Computed values

Cu in Fm-3m, Co-Ti pair (Co on Cu's site and Ti on Cu's site), 108-site supercell, 2.48 Å apart, on lattice sites 2.53 Å apart, sharing 4 host neighbours, antiparallel moments; r2SCAN (remark: the functionals find different magnetic states; a lower filling of the d orbitals may be missing); magnetic moment of Co 1.66 μB; magnetic moment of Ti 0.29 μB